Calculated properties

DD-r²SCAN gives the N–vacancy complex (NO–VO) in monoclinic HfO2 in P21/c (on the O site with 4 Hf neighbours at a mean 2.20 Å and the O site with 4 Hf neighbours at a mean 2.20 Å, net spin 0 μB at charge -1 and 1 μB at charge -2, in a metastable form at charge -2) (remark: the pair isn't bound at some charges; such values missed their lab check) a lattice relaxation energy in charge state -1, starting from the relaxed structure of charge state -2 of 0.82 eV, a Huang–Rhys S of the final charge state -1 after a vertical transition at the geometry of charge state -2 of 22, a ħΩ (charge -1, -1/-2 configuration coordinate) of 29 meV and a ħΩ (charge -2, -1/-2 configuration coordinate) of 28 meV.

PBEsol on HSE06 geometries predicts that a Si vacancy (charge +1; spin moment 1 μB; 3.8 Å into the 4H-SiC from the interface at the C face (000-1) of 4H-SiC; nearest its centre are C at 0.5 Å, C at 1.7 Å and C at 1.7 Å) in a stack of SiO2 on the polar faces of 4H-SiC (remark: atoms' shifts narrowly missed their lab check; one small model of the interface; atoms move off their sites) has a C 1s ΔBE due to the defect (initial state, single atom, r = 0.5 Å from the defect centre) of 2.76 eV, a defect-induced C 1s core-level binding energy shift (initial-state approximation, single atom at 1.7 Å from the defect centre, lower-valued of 2 groups there) of 1.04 eV, a mean initial-state C 1s core-level shift (CLS) in binding energy due to the defect for 2 atoms at 1.7 Å from its centre (higher in value of 2 inequivalent sets there) of 1.13 eV, a defect-induced Si 2p core-level binding energy shift (initial-state approximation, mean of 5 atoms at 3.0 Å from the defect centre, lower-valued of 2 groups there) of 0.41 eV, a defect-induced Si 2p XPS binding energy shift in the initial-state approximation for the one atom of the higher-valued of 2 types located 3.0 Å from the center of the defect of 0.46 eV and a defect-induced Si 2p core-level binding energy shift (initial-state approximation, mean of 2 atoms at 3.1 Å from the defect centre, lower-valued of 2 groups there) of 0.24 eV.

RPBE on r²SCAN geometries predicts that Au migration by the interstitial mechanism in NiSi2 in Fm-3m (remark: not checked against measurements) has an E_m (3D) of 1.62 eV and a highest saddle-point energy along the Au diffusion path relative to bulk Au of 4.76 eV.

r²SCAN predicts that V_Ga + H near the Si$_{3}$N$_{4}$/Al$_{0.25}$Ga$_{0.75}$N interface (polar faces) (interface 1: metal-face Al$_{0.25}$Ga$_{0.75}$N(0001)/Si$_{3}$N$_{4}$, 3.2 Å into Al$_{0.25}$Ga$_{0.75}$N) (remark: one site in one model; the same calculation in HSE06 missed its lab check) has an ε(0/-1) − E_VBM, Al0.25Ga0.75N of 0.99 eV and an ε(-1/-2) − E_VBM, Al0.25Ga0.75N of 1.41 eV.

ωB97X-D3(BJ) gives gaseous SnMe3(NiPr2)⁺ (doublet, cation of: (diisopropylamido)trimethyltin) a vibrational zero-point energy of 8.312 eV.

HSE06 on r²SCAN geometries gives a Zn atom (bonded to 3 O; to 4 O without the defect; 2.40 Å from the defect) at interstitial H (charge -1; as a hydroxyl; nearest metals Zn at 2.4 Å, In at 2.6 Å, In at 2.6 Å, In at 2.7 Å and In at 2.9 Å) in amorphous In-Zn mixed oxide with a molar In-to-Zn ratio of 5:1 (remark: such values missed their lab check; a learned potential made the glass; metals trap two of the electrons, and in HSE06 such forms are almost never as stable as charge +1; includes a lasting rearrangement of the glass) an electric quadrupole interaction constant C_Q(⁶⁷Zn) of -8.2 MHz.

harmonic transition-state theory on rev-vdW-DF2 predicts that the N(CH3)2 ligand dissociation Ti(N(CH3)2)4* → Ti(N(CH3)2)3* + N(CH3)2* on the Si-terminated (111) surface of C54 TiSi2 at an H precoverage of 13.2 nm⁻² (1.82 nm² cell) (remark: this method missed its lab check on clean surfaces' barriers; the surface itself rearranges; the layer rearranges into a lower form than its reference; the layer has a lower arrangement that the search missed; counts from the reactant's rearranged layer; the top may be too high, as its layer is in a higher form than the reactant's; the search may have missed a lower arrangement of the layer; may include a further rebuilding of the surface; may be too fast, as any rise to the separated fragments isn't counted) has a 200 °C forward rate constant, log10(k/s⁻¹) of -4.1, a 300 °C forward rate constant, log10(k/s⁻¹) of -1.7 and a 400 °C forward rate constant, log10(k/s⁻¹) of 0.1.

ωB97M-V/C-PCM//B3LYP-D4 predicts that the aqueous cleavage of the Si-O bond of Si(OSiH3)F2-OSiH3 (a cluster model of SiO2) by H3PO4 (4 further explicit waters, etchant at 1 mol/L, associative path) (remark: this method missed its lab check) has a maximum Gibbs energy rise from the reactants or any minimum to a later transition state at 25 °C of 61.1 kJ/mol and a lg(k/s⁻¹) per bond from Eyring theory at 25 °C and c(etchant) = 1 mol/L of 2.1.

harmonic transition-state theory on RPBE//rev-vdW-DF2 predicts that Cl elimination from cyclo[CH(SiCl3)CHCHCHCH]* to cyclo[CH(SiCl2)CHCHCHCH]* + Cl* on HfSi(210) with Si termination (axes b < c < a) (remark: the reactant is unbound in this method, so this means little) has a 200 °C forward rate constant, log10(k/s⁻¹) of 3.7, a 300 °C forward rate constant, log10(k/s⁻¹) of 5.0 and a 400 °C forward rate constant, log10(k/s⁻¹) of 6.0.

rev-vdW-DF2 predicts that a lone Ti ad-atom directly on GaAs(110), with no layer in between (remark: the same calculation in r2SCAN+rVV10 missed its lab check on barriers; the search for paths was incomplete; the adatom is metastable, as it's lower once it enters or rearranges the surface; it may sink or react before it hops; a saddle lies slightly off the traced path; it lies within the top layers, so is no ordinary adatom; relaxed in another spin state, of nearly the same energy; assumes that the spin changes freely along the path; functionals disagree on its spin) has an adatom migration barrier for hopping in the second most favorable direction of 1.187 eV.

r²SCAN on HSE06 geometries predicts that a Tc substitutional on Sn (TcSn) in rutile SnO2 in P42/mnm (charge +1, spin 1, about C2h symmetry, nucleus: Tc with 6 O at 1.94 to 1.99 Å, part of the defect and with the most spin) (remark: not checked against measurements) has a quadrupole coupling constant C_Q of ⁹⁹Tc of 45.8 MHz.

LDA on r²SCAN+rVV10 geometries predicts that an MFM capacitor at V = 0 (film: Pca21 HfO2 (001), both electrodes: HfN (111) with N termination) (8 cation planes thick, rock-salt HfN strained to fit the film, abrupt single-domain model, polarization counted from cubic fluorite) (remark: the same calculation in HSE06 missed its lab check; the electrode is strained by up to 5.8%; an electrode reconstructed) has an electron barrier height for polarization directed away from the interface of 2.05 eV, an electron barrier height for polarization directed toward the interface of 2.35 eV, a φ_Bp at the interface where P points from the electrode into the film of 2.32 eV and an E_F − E_V at the interface that the polarisation points towards of 2.02 eV.